Simulation summary

amorphous Al2O3 with 7.2×10¹⁴ OH/cm², reaction [C3H4F3S]* + MoO2Cl2 → Cl* + [C3H4F3S]MoO2Cl at a full inhibitor layer of CF3C2H4SH (bound by CF3C2H4SH + OH* → C3H4SF3* + H2O; 2.7 per nm²), surface cell area 1.11 nm², p = 10 Pa
functional: transition-state theory on HSE06-D3(BJ)//r2SCAN+rVV10
remark: not checked against measurements; no saddle was found; one patch of a glass that a learned potential made; the products lie above the transition state; the slab has a lower form; with estimated vibrations
log10 of the reactive sticking probability at 400 °C: 0.0

silylation channel of the gas-phase In(CH3)3 + SiHCl3 reaction leading to In(SiCl3)(CH3)2 + CH4
functional: transition-state theory with Eckart tunneling on ωB97M-V//ωB97X-D3(BJ)
remark: not checked against measurements
log10 per-collision reaction probability (HPL, 100 °C): -23.7
log10 per-collision reaction probability (HPL, 200 °C): -20.0
log10 per-collision reaction probability (HPL, 300 °C): -17.5
log10 per-collision reaction probability (HPL, 400 °C): -15.7

vapor-phase conversion of GeH4 and Zn(C2H5)2 into GeH3CH2CH3 and ZnH(C2H5) by exchange of ligands
functional: transition-state theory with Eckart tunneling on ωB97M-V//ωB97X-D3(BJ)
remark: not checked against measurements
log10 per-collision reaction probability (HPL, 100 °C): -26.2
log10 per-collision reaction probability (HPL, 200 °C): -21.6
log10 per-collision reaction probability (HPL, 300 °C): -18.6
log10 per-collision reaction probability (HPL, 400 °C): -16.4

clean (110) facet of Mo, reaction PhSH → SPh* + H* (by S-H scission; PhSH = benzenethiol), surface cell area 1.12 nm², p = 10 Pa
functional: transition-state theory on r2SCAN+rVV10
remark: this method missed its lab check on sticking probabilities; an upper limit; no saddle was found
log10 of the reactive sticking probability at 250 °C: 0.0

gas-phase reaction Ru(C2H5)Cp(CO)2 + cyclo[CH2SiH2CH2SiH2] → Ru(CH2SiH2CH2SiH2CH2CH3)Cp(CO)2, second reactant: a molecular model of a carbosilane ring of two Si; surface modeled: a low-k organosilicate
functional: transition-state theory with Eckart tunneling on ωB97M-V//ωB97X-D3(BJ)
remark: not checked against measurements; part of the path wasn't followed, so the barrier may be higher
log10 per-collision reaction probability (HPL, 100 °C): -37.9
log10 per-collision reaction probability (HPL, 200 °C): -31.2
log10 per-collision reaction probability (HPL, 300 °C): -26.8
log10 per-collision reaction probability (HPL, 400 °C): -23.7

methylated a-SiO2 slab modeling SiOCH, bearing 2.8 Si-CH3 groups and 1.4 OH groups per nm², reaction O-H* + Hf(NMe2)4 → O-Hf(NMe2)3* + HNMe2 (Hf(NMe2)4 = tetrakis(dimethylamido)hafnium), surface cell area 1.45 nm², p = 10 Pa
functional: transition-state theory on optB88-vdW//r2SCAN+rVV10
remark: r2SCAN+rVV10 missed its lab check on sticking probabilities; an upper limit; no saddle was found; one patch of a glass that a learned potential made; the slab may have a lower form
log10 of the reactive sticking probability at 250 °C: 0.0

gas-phase ligand exchange via proton transfer WF6 + CH3CH(CH3)OH → W(CH3CH(CH3)O)F5 + HF
functional: transition-state theory with Eckart tunneling on ωB97M-V//ωB97X-D3(BJ)
remark: this method missed its lab check on rates
log10 per-collision reaction probability (HPL, 100 °C): -12.5
log10 per-collision reaction probability (HPL, 200 °C): -11.1
log10 per-collision reaction probability (HPL, 300 °C): -10.2
log10 per-collision reaction probability (HPL, 400 °C): -9.5

clean TiN(100), reaction RuCp2 → C10H9Ru* + H* (by C-H scission, on the surface's metal atoms; RuCp2 = bis(cyclopentadienyl)ruthenium) at a full inhibitor layer of aniline (bound by aniline → C6H6N* + ½ H2; 4.5 per nm²), surface cell area 1.78 nm², p = 10 Pa
functional: transition-state theory on r2SCAN+rVV10
remark: not checked against measurements; from a constrained structure, not a true saddle; with estimated vibrations
log10 of the reactive sticking probability at 250 °C: -34.7

OH-terminated a-WO3 (4.1 OH/nm²) as a model for tungsten native oxide, reaction O-H* + HfCp(OMe)3 → O-Hf(C5H5)(OMe)2* + MeOH (HfCp(OMe)3 = (cyclopentadienyl)trimethoxohafnium), surface cell area 1.46 nm², p = 10 Pa
functional: transition-state theory on HSE06-D3(BJ)//r2SCAN+rVV10
remark: r2SCAN+rVV10 missed its lab check on sticking probabilities; an upper limit; no saddle was found; one patch of a glass that a learned potential made
log10 of the reactive sticking probability at 250 °C: 0.0

gas-phase abstraction reaction of NbCl5 with CH3 to give NbCl4 and CH3Cl
functional: transition-state theory with Eckart tunneling on ωB97M-V//ωB97X-D3(BJ)
remark: not checked against measurements
log10 per-collision reaction probability (HPL, 100 °C): -6.5
log10 per-collision reaction probability (HPL, 200 °C): -5.8
log10 per-collision reaction probability (HPL, 300 °C): -5.4
log10 per-collision reaction probability (HPL, 400 °C): -5.1

NH2/OH/NH-terminated amorphous Si2N2O (1.7, 3.4 and 3.4 groups/nm², respectively), reaction O-H* + Hf(NMe2)4 → O-Hf(NMe2)3* + HNMe2 (with further changes of bonds; Hf(NMe2)4 = tetrakis(dimethylamido)hafnium), surface cell area 1.18 nm², p = 10 Pa
functional: transition-state theory on r2SCAN+rVV10
remark: this method missed its lab check on sticking probabilities; its edge-sharing tetrahedra may be unusually reactive; one patch of a glass that a learned potential made; the slab has a lower form; with estimated vibrations
log10 of the reactive sticking probability at 250 °C: -1.1

clean (110) facet of W, reaction [C5H7O2]* + Mo(C6H6)2 → [C5H7O2]Mo(C6H6)* + C6H6 at a full inhibitor layer of acetylacetone (enol) (bound by Hacac → C5H7O2* + ½ H2; 2.7 per nm²), surface cell area 1.48 nm², p = 10 Pa
functional: transition-state theory on optB88-vdW//r2SCAN+rVV10
remark: not checked against measurements; a structure isn't fully relaxed; from a constrained structure, not a true saddle; with estimated vibrations
log10 of the reactive sticking probability at 250 °C: -17.3